hydrogenated a-SiCN containing 39 atom % H (Si₃₆N₂₂C₂₈H₅₄ supercell), reaction Si-H + H2O → Si-OH + H2 of one molecule with one Si-H bond, at one 1.49 Å bond picked for a low transition state, with the attacked Si bonded to 1 H, 2 N and 1 C, and the leaving H to 1 Si, before the molecule comes / r²SCAN+rVV10 (remark: the glass is a bond-switching model) / partial charge of the attacked silicon from Bader analysis: 2.89 e / q_Bader(leaving H): -0.69 e